First-principles data

SrSiAs2 in I-42d, (110)-oriented surface, slab thickness = 10.1 Å
functional: r2SCAN
computed smallest direct gap: 1.687 eV

Ag2Au2As3PO8 in Pm
functional: rev-vdW-DF2
formation energy: -0.82 eV per atom

Li2SnO3 (lithium stannate) in Cmc2_1, (100)-oriented surface, slab thickness = 5.0 Å
functional: PBEsol
electron affinity: 3.71 eV

V5Se4 in I4/m, (110)-oriented surface, slab thickness = 19.5 Å
functional: r2SCAN
work function: 3.88 eV

Sc4Pd2CuIn in R-3m, (10-10)-oriented surface, slab thickness = 4.1 Å
functional: HSE06
remark: doubtful: it includes the strain energy of another functional's geometry
surface energy: 1.38 J/m²

Ti7Ni6 in R-3m
functional: SevenNet-l3i5 (machine-learned potential)
volume: 13.6 Å³ per atom

TiWCr2N2 in P4mm, (110) surface, 6.2 Å film
functional: PBEsol
work function: 4.12 eV

Sr2Ta2O7 (strontium pyrotantalate) in C2/m, (110)-oriented surface, slab thickness = 16.7 Å
functional: PBEsol
electron affinity: 2.08 eV

CaRhBi in Pnma, (001)-oriented surface, slab thickness = 15.9 Å
functional: r2SCAN
remark: doubtful: the cells may differ in a second way, such as a distortion that only some of them made, so their differences needn't come from the stated change
surface energy: 0.98 J/m²

MgPb2Se3 in P-3m1, chlorine dopant on a selenium site (site 3 of 4), 1/18 substitution
functional: WC
remark: doubtful: it includes the strain energy of another functional's geometry
substitution energy: -0.27 eV

orthorhombic SZO in Pnma, phosphorus dopant on an oxygen site (site 2 of 2), 8.33% P doping
functional: HSE06
computed widest gap near the Fermi level: 1.315 eV
computed gap between filled and empty levels: 1.315 eV
net spin moment of the cell: 1 μB
largest spin moment on one atom: 0.529 μB

CaCoAsO4F in C2/c, neutral calcium antisite on the cobalt site, supercell of 32 atoms
functional: r²SCAN+rVV10
net spin moment of the cell: 9 μB
largest spin moment on one atom: 2.630 μB

CaAg2In in P6_3/mmc, (10-10)-oriented surface, slab thickness = 4.1 Å
functional: PBEsol
remark: doubtful
work function: 3.30 eV

Ga2AlNP2 in Cm, neutral gallium vacancy defect (site 1 of 4), 36 atoms per supercell, pure elements as reference
functional: HSE06
remark: doubtful: it includes the strain energy of another functional's geometry
formation energy: 1.10 eV

BaV2CoO8 in P-3, (10-10)-oriented surface, slab thickness = 13.4 Å
functional: PBEsol+DMFT
largest lasting moment of a d shell in the paramagnet: 0.999 μB
largest instantaneous moment of a d shell: 1.564 μB

GaAl7P8 in P3m1, neutral phosphorus vacancy defect (site 2 of 8), supercell of 48 atoms
functional: r²SCAN+D3(BJ)-ATM
net spin moment of the cell: 1 μB
largest spin moment on one atom: 0.109 μB

PtB (platinum monoboride) in P-3m1, (10-10)-oriented surface, slab thickness = 13.3 Å
functional: PBEsol
computed band gap: 0.00 eV

Y2Pt3Cu in P63/mmc, (10-10) surface, 9.4 Å film
functional: HSE06
density of states within about 0.2 eV of the Fermi level: 0.397 states/eV per atom

Hf4CoAg in P4/mmm, (110) surface, 4.5 Å film
functional: HSE06
magnetic moment: 0.07 μB per atom

Bi2Te3SeCl8 in P1
functional: r²SCAN+D3(BJ)
electron effective mass: 1.50 electron masses

Co4Zn in I4/m, (110)-oriented surface, slab thickness = 7.8 Å
functional: HSE06
computed band gap: 0.00 eV

Ag3PtCu2Al10 in Amm2
functional: EAM (force field)
bulk modulus: 107 GPa

alpha-SrGeP2O8, neutral phosphorus vacancy defect, supercell of 48 atoms
functional: r²SCAN+D3(BJ)
net spin moment of the cell: 1 μB
largest spin moment on one atom: 0.653 μB

Au2SiTe4 in I-42m
functional: PBEsol
elastic constant C33: 62.73 GPa
elastic constant C44: 16.36 GPa
Poisson's ratio (Hill average): 0.379
longitudinal speed of sound in a polycrystal: 2.557 km/s
transverse speed of sound in a polycrystal: 1.128 km/s
elastic Debye temperature: 123.8 K